alpha-alumina (space group R-3c, rhombohedral), substitutional Mo impurity at the Al site (MoAl), charge +2, spin 1/2, about C1 symmetry, nucleus: Al with 6 O at 1.85 to 1.98 Å, 3.57 Å from the atom with the most spin by r²SCAN on HSE06 geometries (remark: the isotropic part lacks core polarization) → isotropic hyperfine parameter a for ²⁷Al 8.96 MHz, axial part b of the aluminum-27 hyperfine interaction (A∥ = A_iso + 2b) 1.06 MHz
wurtzite aluminum nitride (space group P63mc, hexagonal), O–O defect pair (ON–ON), charge +1, spin 1/2, about Cs symmetry, nucleus: Al with 3 N at 1.85 to 1.88 Å and 1 O at 1.87 Å, 3.21 Å from the atom with the most spin, mean of 2 alike by HSE06 (remark: this charge is never the stable one; the isotropic part lacks core polarization) → isotropic hyperfine parameter a for ²⁷Al 26.5 MHz, axial part b of the aluminum-27 hyperfine interaction (A∥ = A_iso + 2b) 1.77 MHz